First-principles data

formula & symmetry & functional & median ħω of optical transitions [eV] \\
\hline
SnC2N4 & Pn-3m & HSE06+BSE & 5.451 \\
Al$_{2}$TaNbO$_{8}$ & No. 3 & r2SCAN & 8.892 \\
Ag4Cd2SiGeS8 & Pm & HSE06 & 6.927 \\
Hg$_{2}$Be$_{3}$Se$_{3}$Te$_{2}$ & No. 8 & HSE06 & 5.360 \\
RhPS & No. 198 & SCAN+rVV10 & 3.932 \\
BaSrBi$_{2}$Cu$_{2}$S$_{6}$ & No. 38 & HSE06 & 5.642 \\
SnBiSe$_{3}$ & No. 148 & r²SCAN+D3(BJ) & 3.413 \\